Formula; Symmetry; Theory; Remark; ΔE_mix vs. P3121 Te and P3121 Se [meV/atom]
TeSe₅; P1; r2SCAN+D4; doubtful: it includes the strain energy of another functional's geometry; -0.408